| Crystal | Case | Theory | Remark | Reactant adsorption energy (negative if bound) [eV] | ΔE from infinitely separated reactants to infinitely separated products [eV] | ΔE from infinitely separated reactants to infinitely separated products for the best of the sites tested [eV] | Energy of the adsorbed products relative to the separated reactants, prior to desorption [eV] | Desorption energy E_des of the gaseous product [eV] |
|---|---|---|---|---|---|---|---|---|
| α-cristobalite SiO2(101) with a single-silanol surface concentration of 4.9 × 10¹⁴ cm⁻² | reaction Ga-O-H* + GaMe3 → Ga-O-GaMe2* + CH4 (next cycle's ligand exchange; following O-H* + GaMe3 → O-GaMe2* + CH4 and then O-GaMe2* + H2O → O-GaMe(OH)* + CH4 and then O-GaMe(OH)* + H2O → O-Ga(OH)2* + CH4; the grafted Ga is bonded to one O and one OH of the surface), 1.63 nm² cell | HSE06-D3(BJ)//r2SCAN+rVV10 | not checked against measurements; the starting surface has a lower form | -0.92 | -1.25 | -1.36 | -1.36 | 0.11 |